Calculated properties

Formula	Functional	Remark	ΔrH(298 K) [kJ mol⁻¹]
gas-phase reaction Ti(CH3)2Cp2 → Ti(CH3)2Cp + Cp	optB88-vdW//PBE0-D3(BJ)	not checked against measurements	334.9